Simulation summary

Hf$_{3}$CdHg$_{2}$Ga$_{6}$ in #12 by MACE-MPA-0 (machine-learned potential) -> Voigt–Reuss–Hill shear modulus 40.73 GPa, Hill Young's modulus E$_{H}$ 107.3 GPa, highest Γ-point phonon frequency of the simulation cell 179.1 1/cm, energy relative to the composition-weighted average of HfHgGa$_{2}$ and HfCdGa$_{2}$ in their P4/mmm forms 0.591 meV per atom, Poisson's ratio ν$_{H}$ in the Hill approximation 0.317, longitudinal acoustic velocity (polycrystalline average) 3.714 km/s